DFT results

monoclinic LiAlP₂S₆ (C2/c, No. 15), ultrathin sheet, 2 layers by LDA => calculated electronic band gap 2.67 eV